Computed values

Formula, Space group, Functional, Fermi-level DOS including spin-orbit effects [per eV per atom], E_coh with spin-orbit coupling [eV atom⁻¹]
MnNi3Pt12, P4/mmm, DFT (r2SCAN), 1.19, 5.09